Computed values

| compound | symmetry | system | functional | remark | result |
|---|---|---|---|---|---|
| WMoO6 | Pm | sheet, 1 layer | LDA | doubtful | EA 7.37 eV |
| PdNiGe2 | Pmc21 | (010) surface, 12.0 Å film | PBE | doubtful: it includes the strain energy of another functional's geometry | γ_surf 1.36 J m-2 |